wurtzite AlN, (Mg_Al + S_N) complex, charge +1, spin 1/2, about Cs symmetry, nucleus: S with 3 Al at 2.19 to 2.22 Å and 1 Mg at 2.35 Å, part of the defect, 3.16 Å from the atom with the most spin by HSE06 (remark: the sign means little, as η is near 1) => quadrupole coupling eQVzz/h of ³³S -3.76 MHz, field-gradient asymmetry η 0.98